crystal & space group & method & remark & result & observed \\
\hline
tetragonal VAl$_{2}$ & I4/mmm, tetragonal & r2SCAN & not the ground state & volume 14.6 Å³/atom & - \\
As2O3 & P-421c & PBEsol+D3 & - & computed band gap 3.00 eV & As2O3 (phase not stated): band gap = 4.0 eV (approximate value) \\